DFT results

thermal ALD of CuAl2 on Al-terminated θ-CuAl2(001) from [CuCl]3, then AlI3, then H2 (doses: 10 Pa for 2 s then 100 Pa for 10 s then 100 Pa for 10 s, with 5 s purges) was studied in a mean-field microkinetic model on optB88-vdW//rev-vdW-DF2 (worse than guessing on published processes) (remark: this model missed its lab check; growth from the precursor alone may be false; saturation is unsure, as dense layers rebuild the surface; no growth of CuAl2; that may be false, as this functional puts deposition too far uphill), where its net Al growth per cycle (100 °C) equals 0.00 atoms/nm² and its net Cu growth per cycle (100 °C) equals 0.035 atoms/nm².